Simulation summary

PET-MAD-S 1.6 (machine-learned potential) run on MgSi₂O₅ (Cmcm) finished: lowest zone-centre optic mode frequency (negative when imaginary) = 160.2 cm^-1